Task: estimate the DFT-LDA result for lithium and aluminum co-doped ZnO, hexagonal BN-like polymorph with planarity enforced, 16.7% and 16.7% of cation sites respectively (stress-free, one quasi-random Zn32Li8Al8O48 cell) (remark: not checked against measurements).
Answer: E − Ewz 67.6 meV per formula unit

Task: estimate the HSE06 on r²SCAN+rVV10 geometries result for lithium and silicon co-doped GaN, hexagonal BN-like polymorph with planarity enforced, 4.17% and 8.33% of cation sites respectively (stress-free, one quasi-random Ga42Si4Li2N48 cell) (remark: not checked against measurements).
Answer: E − Ewz 468.6 meV per formula unit

Task: estimate the DFT-LDA result for a zb-AlN supercell whose cation sublattice is 4.17% zinc and whose anion sublattice is 4.17% oxygen (stress-free, one quasi-random Al46Zn2N46O2 cell) (remark: not checked against measurements).
Answer: E − Ewz 40.6 meV per formula unit

Task: estimate the r2SCAN meta-GGA result for rock salt Al0.67Sc0.33N with P on 4.17% of the anion sites (stress-free, one quasi-random Al32Sc16P2N46 cell) (remark: the same calculation in r2SCAN+rVV10 missed its lab check).
Answer: E − Ewz 223.5 meV per formula unit

Task: estimate the DFT-LDA result for B1-phase ZnO with In occupying 8.33% of the cation sites and 4.17% of the cation sites vacant for charge compensation (stress-free, one quasi-random Zn42In4O48 cell) (remark: the same calculation in r2SCAN+rVV10 missed its lab check).
Answer: E − Ewz 132.1 meV per formula unit